compound & case & method & remark & partial charge of the attacked calcium from Bader analysis [e] & net Bader charge on the departing O [e] & net atomic charge of the molecule's attacking H from Bader analysis [e] & net atomic charge of the transferred H from Bader analysis [e] \\
\hline
amorphous CaMgSi2O6 & reaction Ca-O + H2 → Ca-H + H-O of one molecule with one Ca-O bond, at one 2.33 Å bond picked as typical, with the attacked Ca bonded to 8 O, and the leaving O to 1 Si, 1 Mg and 2 Ca at angles of 84°, 91° and 140° to the bond, in the product & r2SCAN+rVV10 & a learned potential made the glass; other bonds change too & 1.63 & -1.50 & -0.62 & 0.54 \\